At the r²SCAN level, CaCePt4 [F-43m] shows a Re(ε) at 633 nm of -3.3 and an imaginary part of the dielectric function at 633 nm of 21.
According to r²SCAN, NbNiSb [Pnma] has a Re(ε) at 633 nm of 4.0 and an imaginary part of the dielectric function at 633 nm of 20.
At the r²SCAN level, ordered SrIn2.5Ga1.5 [P-4m2] shows a Re(ε) at 633 nm of -1.8 and an imaginary part of the dielectric function at 633 nm of 27.
At the r²SCAN level, MgAu6Sb [P4/mmm] shows a Re(ε) at 633 nm of -17 and an imaginary part of the dielectric function at 633 nm of 17.
According to r²SCAN, LaPt2Ga5 [Immm] has a Re(ε) at 633 nm of -1.9 and an imaginary part of the dielectric function at 633 nm of 24.
At the r2SCAN+rVV10 level, Fr3P [P63/mmc] shows a Re(ε) at 633 nm of 6.0 and an imaginary part of the dielectric function at 633 nm of 4.4.
At the r²SCAN level, BaIrSn3 [I4mm] shows a Re(ε) at 633 nm of 0.50 and an imaginary part of the dielectric function at 633 nm of 16.
According to r²SCAN, Mn2Co2NiIrAl2 [P-4m2] has a Re(ε) at 633 nm of 12 and an imaginary part of the dielectric function at 633 nm of 19.
At the r²SCAN level, BaPtAl4 [Pmma] shows a Re(ε) at 633 nm of 2.5 and an imaginary part of the dielectric function at 633 nm of 22.
At the r²SCAN level, Ca2Pt4InGe3 [P-4m2] shows a Re(ε) at 633 nm of -9.6 and an imaginary part of the dielectric function at 633 nm of 15.
According to r²SCAN, SrLaNi4 [F-43m] has a Re(ε) at 633 nm of -1.7 and an imaginary part of the dielectric function at 633 nm of 19.
At the r²SCAN level, FeRh2Cu2 [R-3m] shows a Re(ε) at 633 nm of -2.0 and an imaginary part of the dielectric function at 633 nm of 28.
At the r²SCAN level, Hf3CoAl3Si2 [P-62m] shows a Re(ε) at 633 nm of 7.6 and an imaginary part of the dielectric function at 633 nm of 25.
At the r²SCAN level, NiPd2Zn5 [I4/mmm] shows a Re(ε) at 633 nm of -6.0 and an imaginary part of the dielectric function at 633 nm of 11.
At the r²SCAN level, Sr2Ag2Al [C2/m] shows a Re(ε) at 633 nm of -8.7 and an imaginary part of the dielectric function at 633 nm of 12.
At the r²SCAN level, Rh10BP4 [R-3m] shows a Re(ε) at 633 nm of -2.9 and an imaginary part of the dielectric function at 633 nm of 13.
According to r²SCAN, NbAl2 [Cmcm] has a Re(ε) at 633 nm of 6.9 and an imaginary part of the dielectric function at 633 nm of 18.
According to r²SCAN, SrGa2Ge2 [P-3m1] has a Re(ε) at 633 nm of 14 and an imaginary part of the dielectric function at 633 nm of 17.
According to r²SCAN, SrIrIn6 [P4/mmm] has a Re(ε) at 633 nm of 1.1 and an imaginary part of the dielectric function at 633 nm of 23.
At the r²SCAN level, Nb2RhIr3 [Cmmm] shows a Re(ε) at 633 nm of 11 and an imaginary part of the dielectric function at 633 nm of 41.
At the r²SCAN level, YCu4ZnGa2 [R-3m] shows a Re(ε) at 633 nm of -13 and an imaginary part of the dielectric function at 633 nm of 9.6.
At the r²SCAN level, Li2Nd2Si3 [Cmcm] shows a Re(ε) at 633 nm of 8.4 and an imaginary part of the dielectric function at 633 nm of 23.
According to r²SCAN, Pt6Cu5Sn [Immm] has a Re(ε) at 633 nm of -3.2 and an imaginary part of the dielectric function at 633 nm of 18.
At the r²SCAN level, Hf2AlSn [P21/m] shows a Re(ε) at 633 nm of 4.6 and an imaginary part of the dielectric function at 633 nm of 20.